DFT (r2SCAN) run on orthorhombic PtHfO4 (Cmmm, No. 65) finished: total magnetic moment per atom = 0.00 μ_B/atom
DFT (r2SCAN) run on tetragonal Fe2Co3 (I4/mmm, No. 139) finished: total magnetic moment per atom = 2.27 μ_B/atom
DFT (LDA) run on LaNi5 (P6/mmm) finished: total magnetic moment per atom = 0.05 μ_B/atom
r2SCAN+rVV10 run on orthorhombic CaAgSF (Pccm, No. 49) finished: total magnetic moment per atom = 0.00 μ_B/atom
DFT (r2SCAN) run on tetragonal BaPd2Si2 (P4/mmm, No. 123) finished: total magnetic moment per atom = 0.00 μ_B/atom
r2SCAN+rVV10 run on tetragonal Si2SeS3 (P42/nmc, No. 137) finished: total magnetic moment per atom = 0.00 μ_B/atom
DFT (r2SCAN) run on trigonal MgBe2Al2N4 (P-3m1, No. 164) finished: total magnetic moment per atom = 0.00 μ_B/atom
DFT (r2SCAN) run on monoclinic HfZrN2IBr (P2, No. 3) finished: total magnetic moment per atom = 0.00 μ_B/atom
DFT (r2SCAN) run on rhombohedral Fe3Ni2Al5 (R-3m, No. 166) finished: total magnetic moment per atom = 0.00 μ_B/atom
DFT (r2SCAN) run on rhombohedral AcMo6S8 (R-3, No. 148) finished: total magnetic moment per atom = 0.00 μ_B/atom
r2SCAN-L run on hexagonal Sr2Ge (P-62m, No. 189) finished: total magnetic moment per atom = 0.00 μ_B/atom
hybrid DFT (HSE06) run on orthorhombic SrLa2TeO7 (Cmcm, No. 63) finished: total magnetic moment per atom = 0.00 μ_B/atom